DFT results

AgCaF<sub>3</sub> (#161)
functional: SevenNet-l3i5 (machine-learned potential)
G<sub>VRH</sub>: 17.47 GPa
VRH-averaged elastic modulus E: 47.54 GPa
single-crystal elastic constant C11: 93.01 GPa
single-crystal elastic constant C12: 57.00 GPa
single-crystal elastic constant C13: 44.99 GPa
single-crystal elastic constant C33: 57.61 GPa

HfNiSi<sub>2</sub>Ta (#12), (010) slab, 5.7 Å thick layer
functional: DFT (LDA)
work function: 4.37 eV

InSe<sub>3</sub> (#1), sheet, 1L
functional: rVV10
ionization energy: 5.14 eV

HfPt3Pd4 (Immm)
functional: DFT-PBEsol
elastic Debye temperature θ<sub>D</sub>: 312.2 K

CaO<sub>2</sub>Ru<sub>2</sub>S<sub>4</sub> (#5)
functional: DFT (LDA)
remark: doubtful: it includes the strain energy of another functional's geometry
ΔH<sub>f</sub>: -1.10 eV per atom

trimanganese silicide (#225)
functional: DFT (LDA)
density of electronic states g(E) within roughly 0.4 eV on either side of the Fermi level: 1.111 states/eV per atom
spin polarisation in the vicinity of the Fermi level: 47.20 %
maximum site-projected spin moment: 1.809 μB
experiment: ordered moment 0.19 μB (D0_3, for Mn, 4.2 K, B/D sites)

Cd<sub>2</sub>Pb<sub>2</sub>S<sub>5</sub>Sn<sub>4</sub>Te<sub>3</sub> (#8)
functional: PET-OMat-S (machine-learned potential)
bulk modulus K: 31 GPa

BaSr (#141)
functional: r2SCAN-L
density of electronic states g(E) within roughly 0.2 eV on either side of the Fermi level: 1.194 states/eV per atom

CsSrF3 (P4/mbm)
functional: DFT-r2SCAN
lattice parameter a: 6.691 Å
lattice parameter c: 4.792 Å

thortveitite-type In2Ge2O7 (C2/m)
functional: DFT-HSE06
calculated largest energy gap near the Fermi level: 3.867 eV
calculated occupied-unoccupied gap: 3.867 eV
experiment: band gap 4.43 eV

BaBiLa (#139), (100) slab, 9.9 Å thick layer
functional: DFT-r2SCAN
work function: 2.37 eV

AgBr<sub>6</sub>Na<sub>2</sub>Sb (#146), Te<sub>Br</sub> (site 1 of 2), 1 in every 24 substituted
functional: DD-RSH-CAM
calculated largest energy gap near the Fermi level: 1.647 eV
net magnetic moment of the simulation cell (spin only): 1 μB
maximum site-projected spin moment: 0.582 μB